ordered Cs0.5Rb0.5HTe [Pm, monoclinic] by DFT (PBEsol) -> energy of formation -0.52 eV per atom
CdAsSe3 [R-3, rhombohedral] by r2SCAN+D3(BJ) -> energy of formation -0.30 eV per atom
CaRbSbI6 [P312, trigonal] by MACE-MPA-0+D3(BJ) (machine-learned potential) -> energy of formation -1.35 eV per atom
ordered PbS0.25Se0.5Te0.25 [Cmmm, orthorhombic] by PET-OMat-S (machine-learned potential) -> energy of formation -0.51 eV per atom
NiW [Pmma, orthorhombic] by HSE06 hybrid DFT -> energy of formation 0.20 eV per atom
CdBiS2Br [C2/m] by MACE-MPA-0 (machine-learned potential) -> energy of formation -0.63 eV per atom
ordered LaAgZn0.5Hg0.5Ga2 [C222, orthorhombic] by HSE06 hybrid DFT -> energy of formation -0.53 eV per atom
Pt3Ti2 [C2/m, monoclinic] by r2SCAN meta-GGA -> energy of formation -0.98 eV per atom
InAlGa4N4SbP [Cm, monoclinic] by SOGGA -> energy of formation -0.22 eV per atom
half-Heusler FeVSb by AM05 -> energy of formation -0.24 eV per atom
IrCdRbBr6 [P312, trigonal] by r2SCAN meta-GGA -> energy of formation -1.09 eV per atom
Pt2KP2 [I4/mmm, tetragonal] by PET-MAD-S 1.6 (machine-learned potential) -> energy of formation -0.57 eV per atom
Hg2Zn3S2Te3 [R3m] by DFT (PBEsol) -> energy of formation -0.33 eV per atom
TiNbGe2 [P2/m, monoclinic] by PET-OMat-S (machine-learned potential) -> energy of formation -0.34 eV per atom
LuTiSi [P4/nmm] by DFT (PBEsol) -> energy of formation -0.71 eV per atom
InRbAsH [P3m1, trigonal] by RPA@r2SCAN -> energy of formation -0.39 eV per atom